Calculations on migration of the S interstitial in Mo2C (molybdenum carbide) [Pbcn] (at rest S takes a site of C and pushes that atom out) with RPBE on rescaled r2SCAN geometries (remark: not checked against measurements; the lowest interstitial has a host atom off its site, which may take a high barrier to reach; in the undisturbed crystal it would dissolve less, bind to vacancies more strongly and perhaps move faster; reaching this path from the most stable site may cost more) yield a migration barrier for diffusion within the (010) plane (without zero-point energy) of 2.36 eV and a migration barrier for diffusion within the (010) plane (with zero-point energy from r2SCAN) of 2.35 eV.